First-principles data

r2SCAN meta-GGA run on monoclinic HfO2 (P2_1/c), Lu–Si defect pair (Lu_Hf–Si_Hf), C1 geometry, q = -1 finished: average distance between the defect Si atom and 3 neighboring O atoms = 1.662 Å, total spin moment m_spin = 0 Bohr magnetons